Computed values

Compound, Symmetry, System, Theory, Result
cubic Pt3Al, -, "point defect Rh_Al, 1 in 8", PBEsol, density of states within about 0.4 eV of the Fermi level 0.784 states/eV per atom
RbBe4As3, C2/m, -, PET-MAD-S 1.6 (machine-learned potential), volume 18 Å³ per atom